DFT results

| crystal | case | theory | remark | base-10 logarithm of the defect diffusivity in cm²/s at 300 °C, Fermi energy at the conduction band edge, with trapping at charge 0 |
|---|---|---|---|---|
| O vacancy in amorphous In–Ga–Zn–O with a cation ratio In:Ga:Zn of 2:1:3 | independent structural model 2 with 162 atoms | r2SCAN + transition-state theory | a learned potential made the glass; not checked against measurements; corrected for the glass's own relaxation | -7.7 |